Calculated properties

| Crystal | Symmetry | Case | Method | Remark | net magnetization [μB/atom] | expt. |
|---|---|---|---|---|---|---|
| PdNi2In | P4/mmm, no. 123 | -1% isotropic strain within the (001) plane | PBEsol | - | 0.16 | - |
| FeCo10Ni | Pmm2, no. 25 | - | HSE06 | doubtful: the cell isn't fully relaxed | 1.97 | - |
| MnFeCo6 | I4/mmm, no. 139 | - | BEEF-vdW | - | 1.53 | - |
| BaMoPO6 | P-31c, no. 163 | - | HSE06 | - | 0.11 | - |
| Cr3Pt5 | P4/mmm, no. 123 | using the V3Pt5 cell parameters | r2SCAN | - | 1.13 | - |
| plutonium(III) bromide | - | nanosheet | BLYP+U | - | 1.25 | - |
| Nb3WFe2 | P4/mmm, no. 123 | ↑↓↑↓ spin stacking of (100) planes | LDA | - | 0.00 | - |
| LuVPO | Pmma | +2% biaxial strain in the (100) plane, other dimensions held | HSEsol | - | 0.00 | - |
| ScMn2Ga4 | I4/mmm, no. 139 | - | MS-B86bl | - | 0.69 | - |
| ScNiO3 | Pnma | spins ferromagnetic | r2SCAN | - | 0.20 | - |
| Mn2Ga3 | P-3m1, no. 164 | -2.4% isotropic strain within the (0001) plane | PBEsol | - | 0.62 | - |
| CoPd | Pmma | +3% biaxial strain in the (001) plane | PBEsol | - | 1.12 | unstrained CoPd (Fm-3m): saturation moment per atom 1.16 μB (extrapolated to 0 K and infinite field, magnetic induction) |